crystal & space group & functional & C33 [GPa] & C44 [GPa] & ν_VRH & polycrystalline P-wave velocity [km s⁻¹] & polycrystalline shear wave velocity [km s⁻¹] & elastic-constant Debye temperature T_D [K] \\
\hline
tetragonal intermetallic Ti3RePt2 & P4/mmm, No. 123 & DFT-HSE06 & 377.5 & 84.89 & 0.349 & 5.007 & 2.411 & 325.0 \\